First-principles data

HfZrTiSe6 (P312) was studied in r²SCAN+D3(BJ), where its ΔH_mix relative to Hf2TiSe6 (P-31m) and Zr2TiSe6 (P-31m) equals 0.248 meV per atom.